Simulation summary

Al3 Ga2 In1 N12 Sc6 (space group P-1) | HSE06 | computed Eg: 2.43 eV
Be1 S2 Zn1 (space group Pmn21) | GLLB-SC | computed Eg: 4.70 eV
Ir2PdGa3 (space group P4/mmm) | HSE06 | computed Eg: 0.00 eV
NbPd, (101) film, about 9 Å thick ({111} on the underlying cubic axes), with Ta for the outermost Nb | HSE06 | computed Eg: 0.00 eV
Au2 Cu1 Ta1 (space group P4mm) | HSE06 | computed Eg: 0.00 eV
HfZr2N (space group R-3m), (11-20) surface, 6.4 Å film | HSE06 | computed Eg: 0.00 eV
Ti4Ag3 (space group I4/mmm), (110) surface, 10.2 Å film | r²SCAN | computed Eg: 0.00 eV
Ga2 Mg5 (space group C2/c), (001) surface, 11.3 Å thick film | HSE12s | computed Eg: 0.00 eV